Computed values

Ta2C [P-3m1, no. 164], oxygen trapped by the tantalum vacancy, O coordinated by 5 Ta and 1 C, host C displaced from the lattice sites by r2SCAN → d_min(O-Ta) 2.11 Å, d_min(O-C) 2.61 Å, O–vacancy distance (vacancy on the nearest ideal C site) 0.23 Å, separation between the oxygen atom and the closest vacant tantalum lattice site 2.4 Å